Simulation summary

Q: What does a mean-field microkinetic model on optB88-vdW//rev-vdW-DF2 (worse than guessing on published processes) give for Rh growth on Rh(111) by thermal ALD, half-cycle A: Rh(CH₂CHCH₂)₃, half-cycle B: H₂ (doses: 10 Pa for 2 s then 100 Pa for 10 s, with 5 s purges) (remark: this model missed its lab check; the model has no sink for the precursor's carbon, so any that stays limits growth; no sign that the precursor is stable; the window has gaps)?
A: The ALD process window, max. temperature (50–400 °C scanned) is 400 °C.